First-principles data

Formula; Space group; Functional; Remark; Compression modulus [GPa]
Ta4ZrTi3Si4; C2/m; DFT-PBEsol; doubtful: it relaxed to a cell whose proportions differ from the given one's by over 8%; 180
PtTiCu2; Cmmm; DFT-PBEsol; -; 186
CsRbGeF4Br2; I-4m2; SevenNet-0 (machine-learned potential); -; 13
SiAsS; P-1; rev-vdW-DF2; -; 24
Mg2ZnHg3Se3Te3; Cm; DFT-PBEsol; -; 44
Ag4NiAu; P4/mmm; DFT-HSE06; -; 109
Hg2Pb2AsP2Sb; C2; PET-MAD-S 1.6 (machine-learned potential); -; 48
TiFe3Al2; P4/mmm; PET-OMat-S (machine-learned potential); -; 160
V2Rh3; Immm; DFT-HSE06; -; 263
Cr2Pt; Fd-3m; optPBE-vdW; -; 246
Sc6InN7; R-3; DFT-PBEsol; -; 207
Ga2Si2S3O3; P1; SevenNet-0 (machine-learned potential); -; 44
BaMg2Cu2; I4/mmm; PET-MAD-S 1.6 (machine-learned potential); -; 40
Cu2ScAlCl8; C2; PET-OMat-S (machine-learned potential); -; 6
LiBaSF; P4/nmm; DFT-PBEsol; -; 49
LaTeF; P-6m2; DFT (LDA); -; 83